Formula	Method	Adatom–Rh bond length (shortest) at the most stable site [Å]	Height h at the preferred adsorption site, above the top atom of the clean surface [Å]	net Bader charge at the lowest-energy adsorption site [e]	Absolute value of the Hirshfeld-projected spin moment on the adatom, most stable site [μB]	ΔE(hcp − fcc) [eV]
single Zr atom adsorbed on Rh(111)	DFT-PBEsol	2.41	1.84	1.27	0.00	-0.226